[MACE-MPA-0 (machine-learned potential)] tetragonal In2BP3 (I-4m2, #119): compression modulus = 73 GPa